tetragonal Rb$_8$Na$_{16}$TaSb$_7$Se$_{32}$ (I-42m); HSEsol; E$_{form}$ -0.91 eV atom⁻¹
tetragonal Ag$_4$Cd$_3$Al (P4/mmm); DFT-r2SCAN; E$_{form}$ -0.05 eV atom⁻¹
orthorhombic Ti$_4$MoCo (Cmmm); DFT-PBEsol; E$_{form}$ -0.16 eV atom⁻¹
Ga5P3Te3 (Pmm2); r²SCAN+rVV10; E$_{form}$ -0.41 eV atom⁻¹
monoclinic Ti$_2$Nb$_2$C$_3$ (C2/m); DFT-r2SCAN; E$_{form}$ -0.81 eV atom⁻¹
monoclinic CaV$_3$O$_8$ (P2$_1$/m); r²SCAN+U; E$_{form}$ -2.61 eV atom⁻¹
monoclinic AgMoO$_2$(PO$_4$) (P2$_1$/c); DFT-r2SCAN; E$_{form}$ -1.91 eV atom⁻¹
orthorhombic BiScSe$_3$ (Pnma); r²SCAN+rVV10; E$_{form}$ -1.19 eV atom⁻¹